DFT results

At the r²SCAN+rVV10 level, Bi3SbI2Br2 [Cm] shows an E_form of -0.43 eV per atom.
According to r²SCAN+U, LiBeVO4 [I2_12_12_1] has an E_form of -2.55 eV per atom.